First-principles data

1. ZnIn2SnSb4 in I-42m, (110) surface, ending in Sb over 2 In, from the bulk band edges: DFT-HSE06 electron affinity 4.33 eV
2. Ru₂MgBa₃O₉ in No. 194, (0001) surface plane, terminated by half a plane of Mg, with 3 O beneath, from the bulk band edges: DFT-HSE06 electron affinity 2.26 eV
3. YLuO₃ in No. 5, (110) surface plane, O-terminated, with YO, O and Y₂O beneath, from the bulk band edges: DFT-r2SCAN electron affinity 0.69 eV
4. Ba3Mn2IrO9 in R-3m, (10-14) surface, ending in 2 O over Ba, from the bulk band edges: DFT-r2SCAN electron affinity 4.14 eV
5. TiLu₂O₅ in No. 62, (001) surface plane, LuO-terminated, with O beneath, from the bulk band edges: DFT-r2SCAN electron affinity 2.02 eV
6. Ba3YRu2O9 in P63/mmc, (0001) surface, ending in half a plane of Y over 3 O, from the bulk band edges: DFT-HSE06 electron affinity 1.07 eV
7. AgZn2InTe4 in I-42m, (101) surface, ending in half a plane of Ag over Te, from the bulk band edges: DFT-HSE06 electron affinity 3.94 eV
8. Ba2AgF8 in Immm, (112) surface, ending in F over Ba, from the bulk band edges: DFT-HSE06 electron affinity 5.58 eV
9. TlCrO3 in Pnma, (121) surface, ending in O over 2 O, from the bulk band edges: r2SCAN+U electron affinity 5.44 eV
10. In₃AgP₂Se₂ in No. 115, (001) surface plane, terminated by half a plane of Ag, with Se beneath, from the bulk band edges: DFT-HSE06 electron affinity 4.56 eV
11. Ca₄GeSe₅ in No. 79, (100) surface plane, terminated by half a plane of GeSe, with CaSe beneath, from the bulk band edges: DFT-HSE06 electron affinity 2.27 eV
12. VTl₃Se₄ in No. 217, (110) surface plane, terminated by half a plane of Tl, with Se beneath, from the bulk band edges: r2SCAN+rVV10 electron affinity 3.62 eV
13. Ca3In2P4 in Pnnm, (100) surface, ending in half a plane of Ca over In, from the bulk band edges: DFT-r2SCAN electron affinity 2.46 eV
14. Ba3Al2S6 in C2/c, (001) surface, ending in Ba over S, from the bulk band edges: r2SCAN+rVV10 electron affinity 1.90 eV
15. Sr2InNbO6 in P21/c, (010) surface, ending in O over O, from the bulk band edges: DFT-HSE06 electron affinity 2.43 eV
16. Cs2ZnBr4 in Pnma, (010) surface, ending in Br over Cs2ZnBr2, from the bulk band edges: DFT-HSE06 electron affinity 2.12 eV
17. C₆H₄Cl₂CuN₂S in No. 11, (010) surface plane, Cl-terminated, with Cu beneath, from the bulk band edges: DFT-HSE06 electron affinity 4.82 eV
18. BaSr3O4 in Pm-3m, (210) surface, ending in BaO (out of BaSrO2) over Sr2O2, from the bulk band edges: DFT-r2SCAN electron affinity -0.08 eV
19. Cu2HgSiTeS3 in Cm, (010) surface, ending in CuS over HgSiTeS, from the bulk band edges: DFT-HSE06 electron affinity 4.76 eV
20. Te2Se in R3m, (11-20) surface, ending in half a plane of Te2Se over Te2Se, from the bulk band edges: DFT-HSE06 electron affinity 4.71 eV
21. PbSe₃ in No. 11, (001) surface plane, Se-terminated, with Pb beneath, from the bulk band edges: DFT-HSE06 electron affinity 4.47 eV
22. Zn₂P₂S₆ (zinc phosphorus trisulfide) in No. 12, (001) surface plane, terminated by 3 S, with P beneath, from the bulk band edges: r2SCAN+rVV10 electron affinity 3.81 eV
23. V₃Ga₂MgO₈ in No. 12, (110) surface plane, Ga-terminated, with 4 O beneath, from the bulk band edges: DFT-r2SCAN electron affinity 4.23 eV
24. KEr(SO₄)₂ (potassium erbium double sulfate) in No. 14, (010) surface plane, O-terminated, with K beneath, from the bulk band edges: DFT-HSE06 (remark: 4f levels left out) electron affinity -0.03 eV